First-principles data

indium antimonide (111)A on a lead bromide (001) substrate by r2SCAN+rVV10 → d_min (film–substrate) 2.66 Å
platinum(111) on a tungsten disulfide (0001) substrate by r2SCAN+rVV10 → d_min (film–substrate) 2.47 Å, dipole-induced potential shift at the interface 0.988 eV
copper(111) on a scandium dodecaboride (111) substrate by r2SCAN+rVV10 → d_min (film–substrate) 2.09 Å
nickel nitride (11-21) on an In4Sn3O12(001) substrate by r2SCAN+rVV10 → d_min (film–substrate) 1.91 Å, dipole-induced potential shift at the interface -0.0469 eV
P41212 Ti5Si4(001) on Fm-3m NaI(100) by r2SCAN+rVV10 → d_min (film–substrate) 2.77 Å, dipole-induced potential shift at the interface 0.463 eV
PdCoO2(0001) on a tin dioxide (101) substrate by r2SCAN+rVV10 → d_min (film–substrate) 1.98 Å, dipole-induced potential shift at the interface -1.97 eV
Ta2Ni(110) on a zinc fluoride (101) substrate by r2SCAN+rVV10 → d_min (film–substrate) 2.11 Å, dipole-induced potential shift at the interface -0.924 eV
molybdenum monoboride (001) on a calcium oxide (100) substrate, fit 2 by r2SCAN+rVV10 → d_min (film–substrate) 2.08 Å, dipole-induced potential shift at the interface 1.78 eV
AlGaN2(100) [wurtzite (11-20)] on a disilicon dinitride oxide (100) substrate, fit 3 by r2SCAN+rVV10 → d_min (film–substrate) 1.76 Å
P63/mmc Ti2AlC(0001) on P63mc AlN(11-20), fit 3 by r2SCAN+rVV10 → d_min (film–substrate) 2.16 Å, dipole-induced potential shift at the interface 1.40 eV
P-6m2 WC(10-10) on F-43m ZnS(110) by r2SCAN+rVV10 → d_min (film–substrate) 1.83 Å, dipole-induced potential shift at the interface 1.05 eV
lutetium(0001) on a rhombohedral alumina(01-12) substrate, fit 2 by r2SCAN+rVV10 → d_min (film–substrate) 2.14 Å, dipole-induced potential shift at the interface 0.530 eV